At the r2SCAN, at 300 K with vibrations level, AlRhO₃ (space group P6₃/mmc, No. 194) shows a V(300 K) from r2SCAN with phonon contributions of 9.87 Å^3/atom. At the r2SCAN level, Tl2Sb2O(PO4)2 (space group P21/c) shows a bulk modulus B of 17 GPa. At the Boltzmann transport at a constant relaxation time (r2SCAN's bands fitted to HSE06's, with spin-orbit coupling) level, ScInSe₂ (space group R3̄m, No. 166) (temperature: 600, bands: hse06, doping: 21) shows a maximum p-type power factor at 600 K (τ = 10 fs) of 6.8 μW/(cm K²), a doping-optimized p-type power factor along the most favorable axis at 600 K for a 10 fs scattering time of 12.9 μW/(cm K²) and a thermoelectric power factor (PF) anisotropy ratio, best/worst axis, with hole doping optimised for the best axis (T = 600 K) of 3.4. At the r2SCAN level, Ta4C3SCl (space group P3m1) shows a density of 10.91 g/cc, an E_coh per atom of 7.44 eV atom⁻¹ and a total DOS at the Fermi energy of 0.233 per eV per atom. At the HSEsol level, MgBe₃Te₄ (space group Pmn2₁, No. 31) shows a calculated smallest direct band-gap energy Eg,dir of 2.93 eV, a density of 4.78 g/cc and a decomposition energy ΔEd (compound minus competing phases) of 42 meV per atom. According to r2SCAN, Co₂Si₃Te₃ (space group R3̄, No. 148) has a density of 6.23 g/cc, a decomposition energy ΔEd (compound minus competing phases) of 156 meV per atom and an E_coh per atom of 3.91 eV atom⁻¹. According to r2SCAN, Zn₆Mn₅Ge₃N₁₄ (space group P3, No. 143) has a shear modulus G of 73 GPa and an E of 192 GPa. At the first-order quasi-harmonic phonons in HSE06 (with r2SCAN's k-mesh correction) level, Mg₄P₆ON₁₂ (space group I4̄3m, No. 217) shows a largest principal thermal expansion coefficient α_max (HSE06, 300 K) of 3.3 ×10⁻⁶ K⁻¹ and a linear CTE max abs(αi) (HSE06, T = 300 K) of 3.3 ×10⁻⁶ K⁻¹. At the r2SCAN level, Pt₃HfO₈ (space group P2/m, No. 10) shows a density of 10.12 g/cc, a decomposition energy ΔEd (compound minus competing phases) of 64 meV per atom and an E_coh per atom of 5.20 eV atom⁻¹. According to HSEsol, Ba₃GaN₃ (space group P2₁/c, No. 14) has a calculated Eg of 2.34 eV. At the r2SCAN+rVV10 level, Hf₅Se₈ (space group C2/m, No. 12) shows a shear modulus G of 43 GPa and an E of 106 GPa. According to r2SCAN, ZnAlPSe (space group R3m, No. 160) has a heat of formation of -0.79 eV atom⁻¹. According to r2SCAN, from the Fermi surface, CrB-type ScSi has a direction-averaged plasma frequency of 4.05 eV. At the derived from HSE06, and from the Bethe-Salpeter equation (on r2SCAN's bands, from G0W0's gap), with any spin-orbit correction level, SiO(SO₃) (space group Pna2₁, No. 33) (gap: G0W0) shows a lowest bright exciton energy (incl. any SOC shift) of 6.11 eV. According to r2SCAN+rVV10, Li₂InAlSi₂ (space group I4̄2d, No. 122) has a heat of formation of -0.23 eV atom⁻¹. At the r2SCAN+rVV10 level, Sr3NdGe4O12 (space group P4/mmm) shows a minimum plasma energy over polarizations of 3.30 eV, a second-highest principal plasma energy divided by the highest of 0.96, a total solar absorptance of a smooth, flat surface of 58 %, a light transmittance τv of a layer of thickness 10 nm under daylight illumination of 98 %, a plasmonic figure of merit −ε′/ε″ at 633 nm of 0.00 and a reflectance at 633 nm of 0.00 %. According to HSE06, Be₄SeS₃ (space group P4̄3m, No. 215) has a calculated smallest direct band-gap energy Eg,dir of 3.57 eV and a bandgap calculated with spin–orbit coupling (SOC) of 3.49 eV. At the r2SCAN level, Ga (space group P42/mnm) shows a second-highest principal plasma energy divided by the highest of 0.82, a total solar absorptance of a smooth, flat surface of 16 %, a light transmittance τv of a layer of thickness 10 nm under daylight illumination of 15 %, a plasmonic figure of merit −ε′/ε″ at 633 nm of 1.89, a reflectance at 633 nm of 86 % and a reflectance difference between polarizations at 633 nm of 8 points. According to r2SCAN, Zr₂Nb₆MoPb (space group P4/mmm, No. 123) has a V/N of 19.5 Å^3/atom. According to r2SCAN, harmonic, CaZnAlSbO₆ (space group P4₂/n, No. 86) has a lowest zone-center optical phonon frequency from r2SCAN (imaginary modes shown as negative) of 74 1/cm, a highest optical phonon frequency at the Gamma point calculated with r2SCAN without LO/TO splitting of 748 1/cm, a min. cell-doubling phonon freq. (r2SCAN, imaginary as negative) of 74 1/cm, a most negative vibrational frequency with the r2SCAN meta-GGA (0 if all frequencies are real) of 0 1/cm, a highest r2SCAN phonon frequency of 780 1/cm and a phonon DOS centroid (r2SCAN) of 384 1/cm. At the r2SCAN level, CaLaCo₂H₆ (110) (space group Fm3̄m, No. 225) shows a surface energy of 0.70 J/m^2. At the r2SCAN level, Na₂Mg₂Zn₁₅ (space group R3̄m, No. 166) shows a magnetic moment per atom of 0.00 Bohr magnetons per atom. At the HSEsol level, CdZnGa₃As₃S₂ (space group Cm, No. 8) shows a V/N of 22.1 Å^3/atom. According to r2SCAN, CaCoN (space group P4₂/mmc, No. 131) has a calculated Eg of 0.19 eV. At the r2SCAN level, LiCu2PSe4 (space group I-4) shows a density of 4.76 g/cc and an E_coh per atom of 3.28 eV atom⁻¹. At the AMSET without the carriers' screening of phonons (r2SCAN's bands fitted to HSE06's, with spin-orbit coupling) level, ScSbTe₃ (space group Fddd, No. 70) (temperature: 600, bands: hse06, carriers: holes, doping: 19) shows an AMSET hole drift mobility at T = 600 K of 78 cm²/(V s), an AMSET hole mobility along the second-best axis at 600 K of 70 cm²/(V s), a fraction of hole scattering due to polar phonons in the pure crystal at 600 K of 98 %, a Fröhlich scattering rate for holes in the pristine material at 600 K of 96.3 per ps, a hole mobility at p = 10¹⁹ cm⁻³ and 600 K (AMSET) of 73 cm²/(V s) and an AMSET electrical conductivity at 600 K for a hole concentration of 10¹⁹ cm⁻³ of 117 S/cm. According to r2SCAN+U, BaCu₂O₄ (space group Cmmm, No. 65) has a heat of formation of -1.41 eV atom⁻¹. At the r2SCAN level, a (001) slab of Na₅(CN₂)₂(N₃) (space group I4/mmm, No. 139) shows an ionization energy of 2.71 eV. At the r2SCAN level, TiWB₂ (space group Amm2, No. 38) shows a V/N of 10.2 Å^3/atom. According to r2SCAN, ScAu₃ (110) (space group I4/mmm, No. 139) has an electron work function of 4.44 eV. According to PBEsol, NiOsTe₄ (space group P2₁/c, No. 14) has a density of 9.76 g/cc and a total DOS at the Fermi energy of 0.63 per eV per atom. At the r2SCAN level, AlTiN2 (space group R-3m) shows a heat of formation of -1.57 eV atom⁻¹.